First-principles data

With DFT (r2SCAN), we obtain for BaMnAu2 [P4/mmm] a near-Fermi-level density of states (DOS, window half-width ≈ 0.2 eV) of 0.645 states/eV per atom, an average Fermi velocity of 5.096 10⁵ m/s, a degree of spin polarisation around EF of -39.25 % and a highest spin moment of any atom of 4.348 Bohr magnetons.